| formula | symmetry | case | functional | remark | DOS within ~0.4 eV of E_F [states/eV per atom] |
|---|---|---|---|---|---|
| tantalum sulfide TaS2 | - | neutral S vacancy (V_S) in a sheet, 36-atom cell | rev-vdW-DF2 | - | 0.319 |
| TaNbVN3 | P3 | neutral V vacancy, 36-atom cell | PBEsol | - | 0.250 |
| α-MoGe2 | - | - | PBEsol+SOC | - | 0.143 |
| rhombohedral Sb | R-3m | As substituting for Sb, 6.25% As | LDA | doubtful: the k-mesh, or the interpolation on it, may be too coarse | 0.200 |